At the DFT (PBEsol) level, SnC in P63mc shows a harmonic mean of the directional hole effective masses of 0.209 m_0.
According to vdW-DF2, ordered Mg0.4Zn0.6O in R3m (8 GPa) has a harmonic mean of the directional hole effective masses of 0.872 m_0.
At the DFT (PBE) level, InGa5N6 in R3 (+1.6% (11-20) biaxial strain) shows a harmonic mean of the directional hole effective masses of 0.296 m_0, an elastic strain energy of 6.166 meV per atom and a ⟨σ_∥⟩ (tension positive) of 4.994 GPa.
According to LAK, CdPbSe2 in P-4m2 has a harmonic mean of the directional hole effective masses of 0.667 m_0.
According to DFT (PBE), GaAl6As7 in R3m (+1.12% shear deformation between [0001] and [1-100]) has a harmonic mean of the directional hole effective masses of 0.215 m_0, an elastic strain energy of 0.326 meV per atom and a shear stress component of 0.399 GPa.
At the DFT (PBE) level, ordered ZnS0.875Se0.125 in P3m1 shows a harmonic mean of the directional hole effective masses of 0.439 m_0.
According to DFT (r2SCAN), KMgNiO6I in P312 (remark: doubtful) has a harmonic mean of the directional hole effective masses of 3.650 m_0.
According to DFT (PBEsol), YAlB2N4 in R3m has a harmonic mean of the directional hole effective masses of 0.722 m_0.
According to DFT (r2SCAN), GaAl6N7 in R3m (10 GPa) has a harmonic mean of the directional hole effective masses of 0.737 m_0.
At the DFT (LDA) level, ordered AlP0.5As0.5 in P3m1 (+1.2% shear deformation between [1-100] and [0001]) shows a harmonic mean of the directional hole effective masses of 0.333 m_0, an elastic strain energy of 0.342 meV per atom and a shear stress component of 0.431 GPa.
At the PBE+D3(BJ) level, In4SeS3 in P1 shows a harmonic mean of the directional hole effective masses of 0.302 m_0, a G_VRH of 19.71 GPa, a Young's modulus E in the Hill approximation of 49.89 GPa, a Poisson's ratio ν_H in the Hill approximation of 0.266 and a longitudinal wave speed c_L in a polycrystal of 3.348 km/s.
According to PBE+U, Pb2ZrTiO6 in P4/mmm has a harmonic mean of the directional hole effective masses of 0.444 m_0.
At the DFT (r2SCAN) level, Ca2BiTaO6 in I4/m (at 8 GPa) shows a harmonic mean of the directional hole effective masses of 0.451 m_0.
According to DFT (PBE), ScLuO3 in P-3m1 has a harmonic mean of the directional hole effective masses of 0.875 m_0.
According to PW91, MgS in Fm-3m (constrained to the MgSe lattice) has a harmonic mean of the directional hole effective masses of 0.471 m_0.
At the PBE+D3(BJ) level, Al8Te3Se3S2 in P3m1 shows a harmonic mean of the directional hole effective masses of 0.322 m_0.
According to DFT (PBEsol), ordered Al0.5Ga0.5N in P3m1 has a harmonic mean of the directional hole effective masses of 0.675 m_0.
According to DFT (PBEsol), BaPbTi2O6 in Amm2 (constrained to the BaPbSn2O6 lattice) has a harmonic mean of the directional hole effective masses of 1.506 m_0.
At the PW91 level, GeHf2O6 in C222 (+2% (100) biaxial strain) (remark: doubtful) shows a harmonic mean of the directional hole effective masses of 2.829 m_0.
According to DFT (LDA), ordered Ge1.5Si1.5N4 in Pm (+1.5% (001) biaxial strain) has a harmonic mean of the directional hole effective masses of 1.099 m_0.
At the PBE+D4 level, Hg2TeO3 in Pma2 shows a harmonic mean of the directional hole effective masses of 0.764 m_0.
According to DFT (PBE), GeTaNbO6 in P4_2nm has a harmonic mean of the directional hole effective masses of 0.923 m_0.
According to GLLB-SC, CaSnCl4 in P4/nmm (4 GPa) has a harmonic mean of the directional hole effective masses of 1.453 m_0.
At the DFT (PBEsol) level, sarcopside-type Ni3P2O8 in P21/c (+3% uniaxial strain along [010]) (remark: doubtful) shows a harmonic mean of the directional hole effective masses of 1.855 m_0.
According to DFT (PBEsol), Cd2Zn3S4Se in R3m (on the lattice of Mg2Zn3S4Se) has a harmonic mean of the directional hole effective masses of 0.337 m_0.
According to DFT (PBE), SiO2 in P6_322 (-1.5% (11-20) biaxial strain) (remark: doubtful: the cell may not be fully relaxed) has a harmonic mean of the directional hole effective masses of 1.710 m_0, an elastic strain energy of 3.879 meV per atom and a ⟨σ_∥⟩ (tension positive) of -2.584 GPa.
At the DFT (PBE) level, YSc2In2N5 in R3m (-1.5% biaxial strain in the (0001) plane) shows a harmonic mean of the directional hole effective masses of 0.423 m_0, an elastic strain energy of 7.520 meV per atom and a ⟨σ_∥⟩ (tension positive) of -6.316 GPa.
At the DFT (r2SCAN) level, YInTaNbO8 in P2 shows a harmonic mean of the directional hole effective masses of 1.930 m_0.
At the PBEsol+D3(BJ) level, ordered Mg0.5Zn0.5Se in P3m1 shows a harmonic mean of the directional hole effective masses of 0.362 m_0, a G_VRH of 17.24 GPa, a Young's modulus E in the Hill approximation of 46.83 GPa, a single-crystal elastic constant C11 of 77.79 GPa and a single-crystal elastic constant C12 of 45.47 GPa.
At the DFT (r2SCAN) level, LiBiO3 in R-3c (remark: doubtful: two programs disagree under PBEsol) shows a harmonic mean of the directional hole effective masses of 2.540 m_0.
At the DFT (PBE) level, Ge2HfTiO6 in Pmm2 (remark: doubtful) shows a harmonic mean of the directional hole effective masses of 0.709 m_0.
According to PBEsol+D3, alpha-cristobalite-like CO2 ((001) biaxial strain, ε_∥ = -3.6%, ε_⊥ = 0) has a harmonic mean of the directional hole effective masses of 1.345 m_0.